Computed values

| crystal | space group | measured | theory | polycrystalline longitudinal elastic wave velocity v_l [km/s] | polycrystalline transverse sound velocity [km/s] | Debye temperature Θ_D from the average sound velocity [K] |
|---|---|---|---|---|---|---|
| trigonal Ga2AlIn3P3As3 | P31m | - | GFN1-xTB (tight binding) | 4.548 | 2.319 | 267.9 |
| tetragonal In4Sb2AsP | P-42m | - | PET-OMat-S+D3(BJ) (machine-learned potential) | 3.816 | 2.022 | 214.4 |
| monoclinic GaIn4P2Sb3 | Cm | - | PET-MAD-S 1.6 (machine-learned potential) | 3.981 | 2.187 | 234.3 |
| gallium arsenide (GaAs) | - | longitudinal speed of sound = 5150 m/s, transverse speed of sound = 3.35 km/s (300 K), Debye temperature = 344 K (zincblende, 300 K) | PET-OMat-S (machine-learned potential) | 4.674 | 2.762 | 316.6 |
| In3GaN2As2 | Pm | - | SevenNet-l3i5 (machine-learned potential) | 3.831 | 1.737 | 214.6 |
| zinc-blende aluminum phosphide | F-43m | Debye temperature = 687 K (300 K) | PET-OMat-S (machine-learned potential) | 7.945 | 4.543 | 545.7 |
| Sn3PbS4 | Pm-3m | - | PET-OMat-S (machine-learned potential) | 3.980 | 2.135 | 241.0 |
| Al7InP4As2Sb2 | Cm | - | PET-OMAD-S (machine-learned potential) | 5.529 | 3.031 | 350.6 |
| cubic perovskite CaSnO3 | Pm-3m | CaSnO3 (orthorhombic, Pnma): longitudinal speed of sound = 6.97 km/s (polycrystal), transverse speed of sound = 4.02 km/s (polycrystal) | PBE | 7.100 | 4.008 | 558.1 |
| orthorhombic GaInAlPSb2 | C222_1 | - | PBEsol | 4.460 | 2.492 | 273.8 |
| tetragonal Pb8PtNiRh2 | P422 | - | PBE | 2.926 | 1.405 | 165.1 |
| Sc8InGaAl2N12 | P-1 | - | PBE | 8.741 | 5.115 | 759.8 |
| rock-salt sodium fluoride | Fm-3m | longitudinal speed of sound = 5.66 km/s (rock salt, polycrystal), transverse speed of sound = 3.323 km/s (NaCl structure, polycrystal, derived from elastic constants and density, VRH average), Debye temperature = 492 K (cubic, single crystal) | MACE-MPA-0 (machine-learned potential) | 5.381 | 3.268 | 453.5 |
| tetragonal InAlK2Te4 | I-42m | - | PBEsol | 2.784 | 1.618 | 167.8 |
| KLaTi2O6 | Fm-3m | - | PBE | 7.902 | 4.545 | 653.7 |
| rhombohedral GaAlBi2O6 | R3 | - | PBE | 4.553 | 2.391 | 347.5 |